DFT results

clean Ag(111) single-crystal surface, ordered monolayer of the phosphonic acid C6H6F9O3P (R-PO(OH)2 → RPO3H* + ½ H2, R = 1H,1H,2H,2H-perfluorohexyl), coverage 2.32 molecules nm⁻², 1 per surface cell by optB88-vdW on rev-vdW-DF2 geometries (remark: this kind of calculation missed its lab check; such changes were mostly too negative; noisy by about 0.05 eV) => change in work function on coating 0.78 eV
clean Au(111) single-crystal surface, ordered monolayer of the thiol C11H22S (R-SH → RS* + ½ H2, R = undec-10-enyl), coverage 5.49 molecules nm⁻², 2 per surface cell by optB88-vdW on rev-vdW-DF2 geometries (remark: this kind of calculation missed its lab check; without the metal adatoms that real thiolates bind; such changes were mostly too negative; noisy by about 0.05 eV; without the herringbone reconstruction) => change in work function on coating -1.10 eV
α-quartz SiO2(10-10) with 7.6 vicinal silanols per nm², ordered monolayer of the aminosilane C22H49NSi (O-H* + R-SiMe2(NMe2) → O-SiMe2R* + HNMe2, R = octadecyl), 2.55 molecules per nm², 2 per cell by r2SCAN+rVV10 on rev-vdW-DF2 geometries (remark: this kind of calculation missed its lab check; such changes were mostly too negative) => change in work function on coating (the step in the vacuum level, with no band bending) -1.18 eV
bare m-WO3(001) surface, ordered monolayer of the phosphonic acid C6H6F9O3P (R-PO(OH)2 → RPO3H* + H*, R = 1H,1H,2H,2H-perfluorohexyl, H* on a surface anion), coverage 3.69 molecules nm⁻², 2 per surface cell by r2SCAN+rVV10 on rev-vdW-DF2 geometries (remark: this kind of calculation missed its lab check; such changes were mostly too negative; protons moved, so the layer isn't quite the equation's product) => change in work function on coating (the step in the vacuum level, with no band bending) -0.31 eV
adsorbate-free rutile-type SnO2(110), ordered monolayer of the phosphonic acid C10H6F17O3P (R-PO(OH)2 → RPO3H* + H*, R = 1H,1H,2H,2H-perfluorodecyl, H* on a surface anion), coverage 3.11 molecules nm⁻², 2 per surface cell by r2SCAN+rVV10 on rev-vdW-DF2 geometries (remark: this kind of calculation missed its lab check; sensitive to the slab's thickness; such changes were mostly too negative; a proton has passed between the heads, so the equation gives their average form) => change in work function on coating (the step in the vacuum level, with no band bending) -0.20 eV
bare NiAl(110), ordered monolayer of the carboxylic acid C12H25NO2 (R-COOH → RCOO* + ½ H2, R = 11-aminoundecyl), 4.33 molecules per nm², 1 per cell by optB88-vdW on rev-vdW-DF2 geometries (remark: this kind of calculation missed its lab check; such changes were mostly too negative; noisy by about 0.05 eV) => change in work function on coating -2.56 eV
bare Ni(111), ordered monolayer of the carboxylic acid C11H5F17O2 (R-COOH → RCOO* + ½ H2, R = 1H,1H,2H,2H-perfluorodecyl), 3.21 molecules per nm², 1 per cell by BEEF-vdW on rev-vdW-DF2 geometries (remark: this kind of calculation missed its lab check; such changes were mostly too negative) => change in work function on coating 0.72 eV
bare tetragonal SrTiO3(001), SrO-ended, ordered monolayer of the thiol C10H5F17S (R-SH → RS* + H*, R = 1H,1H,2H,2H-perfluorodecyl, H* on a surface anion), coverage 2.2 molecules nm⁻², 2 per surface cell by BEEF-vdW on rev-vdW-DF2 geometries (remark: this kind of calculation missed its lab check; such changes were mostly too negative) => change in work function on coating (the step in the vacuum level, with no band bending) 1.92 eV
clean Pd(111) single-crystal surface, ordered monolayer of the amine C4H11N (R-NH2 → RNH2*, R = butyl), coverage 4.36 molecules nm⁻², 2 per surface cell by r2SCAN+rVV10 on rev-vdW-DF2 geometries (remark: this kind of calculation missed its lab check; r2SCAN+rVV10's magnetism here may be an artefact; such changes were mostly too negative) => change in work function on coating -2.94 eV
clean Ir(111) single-crystal surface, ordered monolayer of the sulfonic acid C18H38O3S (R-SO3H → RSO3* + ½ H2, R = octadecyl), coverage 5.24 molecules nm⁻², 1 per surface cell by rev-vdW-DF2 (remark: this kind of calculation missed its lab check; such changes were mostly too negative) => change in work function on coating -3.49 eV
clean h-La2O3(0001) surface, ordered monolayer of the carboxylic acid C5H10O2 (R-COOH → RCOO* + H*, R = butyl, H* on a surface anion), coverage 2.99 molecules nm⁻², 2 per surface cell by BEEF-vdW on rev-vdW-DF2 geometries (remark: this kind of calculation missed its lab check; such changes were mostly too negative; includes a rearrangement of the surface) => change in work function on coating (the step in the vacuum level, with no band bending) -0.82 eV
bare Pt(111), ordered monolayer of the sulfonic acid C8H18O3S (R-SO3H → RSO3* + ½ H2, R = octyl), 5 molecules per nm², 1 per cell by rev-vdW-DF2 (remark: this kind of calculation missed its lab check; such changes were mostly too negative; includes a rearrangement of the surface) => change in work function on coating -2.46 eV
clean tetragonal W2N(001) with the β-Mo2N structure, ordered monolayer of the carboxylic acid C9H18O2 (R-COOH → RCOO* + ½ H2, R = octyl), coverage 3.64 molecules nm⁻², 2 per surface cell by rev-vdW-DF2 (remark: this kind of calculation missed its lab check; such changes were mostly too negative) => change in work function on coating -1.38 eV
clean Rh(111) single-crystal surface, ordered monolayer of the carboxylic acid C8H8O2 (R-COOH → RCOO* + ½ H2, R = benzyl), coverage 4.02 molecules nm⁻², 2 per surface cell by r2SCAN+rVV10 on rev-vdW-DF2 geometries (remark: this kind of calculation missed its lab check; such changes were mostly too negative) => change in work function on coating -1.24 eV
clean Cu(100) single-crystal surface, ordered monolayer of the alkyne C12H5F17 (R-C≡CH → RCC* + ½ H2, R = 1H,1H,2H,2H-perfluorodecyl), coverage 3.16 molecules nm⁻², 1 per surface cell by r2SCAN+rVV10 on rev-vdW-DF2 geometries (remark: this kind of calculation missed its lab check; such changes were mostly too negative) => change in work function on coating 0.08 eV
uncoated TiN(100) substrate, ordered monolayer of the alcohol C8H18O (R-OH → RO* + ½ H2, R = octyl), coverage 3.74 molecules nm⁻², 1 per surface cell by rev-vdW-DF2 (remark: this kind of calculation missed its lab check; such changes were mostly too negative) => change in work function on coating 0.01 eV
bare RuAl(110), ordered monolayer of the phosphonic acid C11H25O3P (R-PO(OH)2 → RPO3H* + ½ H2, R = undecyl), 3.99 molecules per nm², 1 per cell by optB88-vdW on rev-vdW-DF2 geometries (remark: this kind of calculation missed its lab check; r2SCAN+rVV10's magnetism here may be an artefact; such changes were mostly too negative; noisy by about 0.05 eV) => change in work function on coating -1.04 eV
bare β-Ga2O3(010), ordered monolayer of the sulfonic acid C4H10O3S (R-SO3H → RSO3* + H*, R = butyl, H* on a surface anion), coverage 2.91 molecules nm⁻², 2 per surface cell by r2SCAN+rVV10 on rev-vdW-DF2 geometries (remark: this kind of calculation missed its lab check; such changes were mostly too negative) => change in work function on coating (the step in the vacuum level, with no band bending) -0.45 eV
β-phase Si3N4(0001) (areal densities: OH 6.0 nm⁻², NH 6.0 nm⁻²), ordered monolayer of the aminosilane C15H33NSi (O-H* + R-SiMe2(NMe2) → O-SiMe2R* + HNMe2, R = undec-10-enyl), coverage 2 molecules nm⁻², 1 per surface cell by rev-vdW-DF2 (remark: this kind of calculation missed its lab check; such changes were mostly too negative) => change in work function on coating (the step in the vacuum level, with no band bending) -0.99 eV
hydroxylated wurtzite ZnO(0001), with 5.6 bridging OH per nm², ordered monolayer of the silanetriol C18H40O3Si (O-H* + R-Si(OH)3 → O-Si(OH)2R* + H2O, R = octadecyl), coverage 3.7 molecules nm⁻², 2 per surface cell by rev-vdW-DF2 (remark: this kind of calculation missed its lab check; the polar slab has an unscreened field; such changes were mostly too negative; the silanes aren't cross-linked; protons moved, so the layer isn't quite the equation's product; includes a rearrangement of the surface) => change in work function on coating (the step in the vacuum level, with no band bending) 2.08 eV
uncoated AlN(10-10) substrate, ordered monolayer of the thiol C12H23F3S (R-SH → RS* + H*, R = 12,12,12-trifluorododecyl, H* on a surface anion), coverage 2.59 molecules nm⁻², 2 per surface cell by BEEF-vdW on rev-vdW-DF2 geometries (remark: this kind of calculation missed its lab check; such changes were mostly too negative) => change in work function on coating (the step in the vacuum level, with no band bending) 0.03 eV
clean θ-TaN(0001) (Ta-terminated), ordered monolayer of the phosphonic acid C6H7O3P (R-PO(OH)2 → RPO3H* + ½ H2, R = phenyl), coverage 4.48 molecules nm⁻², 2 per surface cell by optB88-vdW on rev-vdW-DF2 geometries (remark: this kind of calculation missed its lab check; such changes were mostly too negative; noisy by about 0.05 eV; a packing with broken molecules is lower, so the layer may not last) => change in work function on coating -3.23 eV
bare rutile TiO2(110), ordered monolayer of the thiol C12H10S (R-SH → RS* + H*, R = biphenyl-4-yl, H* on a surface anion), 2.61 molecules per nm², 1 per cell by rev-vdW-DF2 (remark: this kind of calculation missed its lab check; sensitive to the slab's thickness; such changes were mostly too negative) => change in work function on coating (the step in the vacuum level, with no band bending) -0.57 eV
H-passivated Si(111) surface with one H per top-layer Si, ordered monolayer of the alkene C9H10 (Si-H* + R-CH=CH2 → Si-CH2CH2R*, R = benzyl), coverage 3.91 molecules nm⁻², 2 per surface cell by BEEF-vdW on rev-vdW-DF2 geometries (remark: this kind of calculation missed its lab check; such changes were mostly too negative) => change in work function on coating (the step in the vacuum level, with no band bending) -0.63 eV
bare β-Mo2N(001), ordered monolayer of the phosphonic acid C4H11O3P (R-PO(OH)2 → RPO3H* + ½ H2, R = butyl), 3.69 molecules per nm², 2 per cell by rev-vdW-DF2 (remark: this kind of calculation missed its lab check; r2SCAN+rVV10's magnetism here may be an artefact; such changes were mostly too negative; protons moved, so the layer isn't quite the equation's product) => change in work function on coating -1.11 eV
clean Al(111) single-crystal surface, ordered monolayer of the phosphonic acid C6H6F9O3P (R-PO(OH)2 → RPO3H* + ½ H2, R = 1H,1H,2H,2H-perfluorohexyl), coverage 2.42 molecules nm⁻², 1 per surface cell by BEEF-vdW on rev-vdW-DF2 geometries (remark: this kind of calculation missed its lab check; such changes were mostly too negative; a thicker slab binds a little more weakly) => change in work function on coating -0.62 eV
bare CoSi2(111), ending in a Si-Co-Si trilayer, ordered monolayer of the carboxylic acid C11H5F17O2 (R-COOH → RCOO* + ½ H2, R = 1H,1H,2H,2H-perfluorodecyl), coverage 2.73 molecules nm⁻², 1 per surface cell by optB88-vdW on rev-vdW-DF2 geometries (remark: this kind of calculation missed its lab check; such changes were mostly too negative; noisy by about 0.05 eV) => change in work function on coating -1.28 eV
clean Re(0001) single-crystal surface, ordered monolayer of the thiol C8H18S (R-SH → RS* + ½ H2, R = octyl), coverage 4.36 molecules nm⁻², 2 per surface cell by optB88-vdW on rev-vdW-DF2 geometries (remark: this kind of calculation missed its lab check; such changes were mostly too negative; noisy by about 0.05 eV) => change in work function on coating -1.85 eV
uncoated ZrN(100) substrate, ordered monolayer of the phosphonic acid C6H7O3P (R-PO(OH)2 → RPO3H* + ½ H2, R = phenyl), coverage 3.18 molecules nm⁻², 1 per surface cell by optB88-vdW on rev-vdW-DF2 geometries (remark: this kind of calculation missed its lab check; such changes were mostly too negative; noisy by about 0.05 eV) => change in work function on coating 0.05 eV
bare m-ZrO2(-111) surface, ordered monolayer of the sulfonic acid C4H10O3S (R-SO3H → RSO3* + H*, R = butyl, H* on a surface anion), coverage 4.51 molecules nm⁻², 2 per surface cell by rev-vdW-DF2 (remark: this kind of calculation missed its lab check; such changes were mostly too negative) => change in work function on coating (the step in the vacuum level, with no band bending) -0.87 eV